First-principles data

Compound  Space group  Case  Functional  Result
MnFe<sub>5</sub>Co<sub>2</sub>  I4/mmm, tetragonal  neutral B interstitial, cell size N<sub>atoms</sub> = 32  DFT (r2SCAN)  near-Fermi-level density of states (DOS, window half-width ≈ 0.4 eV) 0.593 states/eV per atom; spin polarization near E<sub>F</sub> -36.79 %; cell spin magnetic moment 78.75 μ_B; largest local spin magnetic moment μ<sub>spin</sub> 3.126 μ_B
Al<sub>2</sub>In<sub>2</sub>NPAs<sub>2</sub>  Pmm2, orthorhombic  -  DFT (r2SCAN)  mean atomic volume 21.0 Å^3/atom
HMnNiO<sub>3</sub>  Cmc2<sub>1</sub>, orthorhombic  Mn-site Al, site fraction 1/4  DFT (PBEsol)  cell spin magnetic moment 4 μ_B; largest local spin magnetic moment μ<sub>spin</sub> 3.200 μ_B
Zr<sub>6</sub>Co<sub>6</sub>LiNi<sub>2</sub>  Immm, orthorhombic  -  PET-OMat-S (machine-learned potential)  VRH shear modulus G 31.13 GPa; Hill-averaged Young's modulus 86.65 GPa; highest Γ-point phonon frequency of the simulation cell 517.7 cm^-1; ΔH<sub>mix</sub> relative to Zr<sub>2</sub>Co<sub>2</sub>Li (Immm) and Zr<sub>2</sub>Co<sub>2</sub>Ni (Immm) 2.003 meV/atom; polycrystalline Poisson's ratio ν (Hill average) 0.392; longitudinal acoustic velocity (polycrystalline average) 4.859 km/s